First-principles data

Ge2V2Te5 [P-3m1] (+1.5% shear strain between [1-100] and [11-20]) was studied in rVV10, where its electronic DOS in a window of about ±0.2 eV centered on the Fermi energy equals 0.832 states/eV per atom, its spin polarization P close to the Fermi level equals 94.85 %, its largest atomic spin magnetic moment equals 2.027 μ_B, its strain energy per atom equals 0.484 meV/atom and its σ_shear equals 0.362 GPa.